When the V(La)× defect (site 2 of 2) in La8Ge5As (I-4) (28-atom cell, from the pure elements) is calculated with r²SCAN, the defect formation energy is 2.75 eV.